Simulation summary

Crystal; Case; Theory; Remark; Q_Bader of Ru (ground state) [e]; Bader charge on core-ionised Ru, counting the hole's positive charge [e]
(2×2)-O_hcp/Ru(0001) at θ_O = 0.25; "surface Ru atom (bonded to O, H and 9 Ru; 1.2 Å below the adsorbate-free surface's top heavy atom; one of 3 alike) beside intact adsorbed SiH(NMe2)3, surface coverage 0.99 nm⁻²"; r2SCAN on r2SCAN+rVV10 geometries; at best metastable, as a reacted form is lower; 0.24; -0.07
bare RuAl(110); "surface Ru atom (bonded to H, 6 Al and 4 Ru, and to C of the adsorbate; level with the adsorbate-free surface's top heavy atom) beside reacted HfCp(NMe2)3 (split into C11H22HfN3 (on Al and Ru) and H (on Ru)), coverage 1.00 per nm²"; r2SCAN on r2SCAN+rVV10 geometries; other products may be lower; -1.57; -1.44